In the lab, SiC (6H, P63mc) shows a work function of 4.7 eV (300 K, n-type).
Task: estimate the PBE result for a (11-20)-oriented surface of SiC (silicon carbide) (R-3m, no. 166) (6.2 Å film).
Answer: work function φ 5.0 eV

Task: estimate the PBEsol result for a (110)-oriented Al1 Co1 Fe1 Ni1 surface (P4mm, no. 99) (8.1 Å film).
Answer: work function φ 4.8 eV